Crystal	Space group	Case	Functional	Result	experiment
diamond cubic Si	Fd-3m	-	SevenNet-l3i5 (machine-learned potential)	longitudinal sound velocity v_l (polycrystalline) 8.282 km s⁻¹; shear sound speed (polycrystalline) 4.591 km s⁻¹; elastic-constant Debye temperature T_D 557.0 K	longitudinal speed of sound 8.99 km/s (single crystal), transverse speed of sound 5.84 km/s, Debye temperature 645 K (cubic, single crystal)
C49 titanium disilicide	-	-	BLYP	theoretical bandgap energy 0.0 eV	band gap 0 eV (C49, metallic, no gap)
orthorhombic SnSiO4	Cmmm, No. 65	neutral antisite Si on the Sn sublattice, 24-atom cell	DFT (LDA)	theoretical largest energy gap near the Fermi level 2.072 eV; theoretical electronic gap between occupied and empty levels 2.072 eV	-
metacinnabar (mercuric sulfide)	-	Br at the S position, 1 in 16	DFT-PBEsol	lattice constant a 5.936 Å; mean dopant–neighbour distance over the 4 closest atoms 2.930 Å; relative change in volume per atom 2.428 %	-
orthorhombic Li4Si2PN3	Amm2, No. 38	-	DFT-PBE	directionally averaged hole effective mass (harmonic mean) 0.901 m₀	-
rock-salt TiN	Fm-3m	(110) surface, 7.4 Å film	vdW-DF	density of electronic states g(E) within roughly 0.2 eV on either side of the Fermi level 0.516 states/eV per atom	-
rhombohedral RhCo (11-20) surface	R-3m, No. 166	5.3 Å film	AM05	density of electronic states g(E) within roughly 0.2 eV on either side of the Fermi level 1.420 states/eV per atom; near-E_F spin polarization -36.53 %; largest local spin magnetic moment μ_spin 2.058 Bohr magnetons	-
delta3-molybdenum mononitride	-	W at the Mo position (site 2 of 2), 1 in 16	r2SCAN+SOC	density of electronic states g(E) within roughly 0.4 eV on either side of the Fermi level 0.377 states/eV per atom	-
orthorhombic ZrTi2O (100) surface	Cmmm, No. 65	7.0 Å film	DFT-r2SCAN	density of electronic states g(E) within roughly 0.2 eV on either side of the Fermi level 1.070 states/eV per atom	-
orthorhombic Cu2SeTe	Pmm2, No. 25	freestanding sheet, 2 layers	PBE+D3(BJ)	mean nearest-neighbour (NN) spacing 2.482 Å; height difference Δz between the highest and lowest atoms 10.23 Å; mean interlayer d-spacing 6.491 Å	-
monoclinic Hg2Zn3S5	Cm, No. 8	neutral S vacancy (site 3 of 5), 30-atom cell	PBE0@PBE	theoretical largest energy gap near the Fermi level 2.095 eV; theoretical electronic gap between occupied and empty levels 2.095 eV	-
rhombohedral InGa2Al2P5 (11-20) surface	R3m, No. 160	3.9 Å film	vdW-DF2	EA 3.7 eV	-